## α-gallium mononitride, Li incorporated on the Ga sublattice (LiGa), q = -2
HSE06 results
distance from Li to N (the 3 nearest N): 2.02 Å
stretching force constant between Li and N (the 3 nearest N): 1.9 eV/Å²
distance from Li to N (the 4th nearest N): 2.05 Å
stretching force constant between Li and N (the 4th nearest N): 1.6 eV/Å²

## wurtzite aluminium nitride, Li interstitial defect (Li<sub>i</sub>), q = +1
HSE06 results
distance from Li to N (the 3 nearest N): 1.92 Å
stretching force constant between Li and N (the 3 nearest N): 2.7 eV/Å²
distance from Li to Al (the 3 nearest Al): 2.23 Å
stretching force constant between Li and Al (the 3 nearest Al): 5.5 eV/Å²
distance from Li to Al (the 4th to 6th nearest Al): 2.35 Å
stretching force constant between Li and Al (the 4th to 6th nearest Al): 4.1 eV/Å²